Calculated properties

Calculations on a Ru dopant on a Si site in 4H-silicon carbide (space group P63mc) (4H polytype, charge +1, spin 1/2, on the hexagonal site of Si, about C1 symmetry, nucleus: Si with 4 C at 1.88 to 1.91 Å, 3.1 Å from the atom with the most spin) with HSE06 hybrid DFT (remark: sensitive to the k-mesh; the isotropic part lacks core polarization) yield a weakest principal silicon-29 hyperfine coupling of -24.0 MHz, a ²⁹Si principal hyperfine coupling constant (intermediate in magnitude) of -24.2 MHz and a ²⁹Si A-tensor eigenvalue of greatest magnitude of -36.7 MHz.